Calculated properties

compound; symmetry; theory; result
rhombohedral F₁₂HgLi₂Sn₂(0001); R3̄, no. 148; r2SCAN+rVV10; surface energy 0.61 J m-2
orthorhombic CCa₃O₅; Pnma, no. 62; DFT-r2SCAN; V/N 11.2 Å³/atom